Calculated properties

Q: What does SevenNet-0+D3(BJ) (machine-learned potential) give for LiYOSe in R3m (remark: doubtful: it relaxed to a cell whose proportions differ from the given one's by over 8%)?
A: The energy of formation is -2.27 eV per atom.